With r2SCAN, we obtain for a neutral missing Sc atom (site 2 of 2) in MgSc2SnN4 (space group Pmm2, #25) (32-atom simulation cell) an average outward displacement of the defect's nearest neighbors of 0.136 angstrom and a maximum displacement of a host atom from its unrelaxed position of 0.240 angstrom.